Calculated properties

Crystal  Symmetry  Case  Method  Remark  Result
delafossite CoO2Pt  -  Sb_Co, 1 in 7  r²SCAN  -  lattice constant a 2.875 Å; lattice constant c 18.03 Å; mean distance from the doped site to its 6 nearest neighbours 1.999 Å; change in volume per atom 5.173 %
In2S2Se  -  Sb_Se in a sheet, 25% Sb  HISS  doubtful  work function 6.08 eV
trigonal ordered Cd0.75Hg0.25Se0.25Te0.75  P3m1  Sb_Te (next to 4 Cd), 1 in 12  HSE  doubtful: it includes the strain energy of another functional's geometry  substitution energy 1.93 eV
Zr3In2Al  P4/mmm  (110) surface, 6.5 Å film  r²SCAN  -  density of states within about 0.2 eV of the Fermi level 1.015 states/eV per atom
orthorhombic CdPb3S4(100) surface  Imm2  4.1 Å film  r²SCAN  -  surface energy 0.21 J/m2
orthorhombic CuK2NbSe4(100) surface  Fddd  4.3 Å film  r²SCAN  doubtful: a missing or small moment may come from starting with too little spin, or none  surface energy 0.95 J/m2
trigonal PtSe2Te2Zr  P3m1  Bi_Se (next to 3 Zr), 1 in 8  rVV10  -  density of states within about 0.4 eV of the Fermi level 0.285 states/eV per atom
monoclinic Ga3PdSn(010) surface  P21/m  3.9 Å film  HSE  -  density of states within about 0.2 eV of the Fermi level 0.276 states/eV per atom
orthorhombic O4Sr2Zr  Pbam  P_O (5-fold site), 1 in 16  AK13  -  net spin moment of the cell 1.006 μB; largest spin moment on one atom 0.387 μB
tetragonal La2MgO6Si  I4/m  -  optPBE-vdW  -  mean electron mass 0.68 m_e
trigonal AlBN2  P3m1  -  GGA-PBEsol  -  volume 8.2 Å³/atom
orthorhombic MgSiSr(100) surface  Pnma  7.7 Å film  HSE  -  ionization energy 3.56 eV
tetragonal ordered Zr0.5Ti0.5SiO4  I-4m2  -  HSE06+BSE  -  binding energy of the lowest direct exciton 0.626 eV; energy of the lowest bright exciton 3.844 eV; reflectance at 589 nm 14.20 %; refractive index at 589 nm 2.209
Al5InSb6  P31m  -  GGA-PBEsol  -  volume 30.1 Å³/atom
cubic Cu3Sb4Y3  I-43d  Bi_Sb, 1 in 16  r²SCAN+SOC  doubtful: it includes the strain energy of another functional's geometry  substitution energy 0.67 eV
Mg2In3  R-3m  (0001) surface, 12.2 Å film  HSE  -  calculated band gap 0.00 eV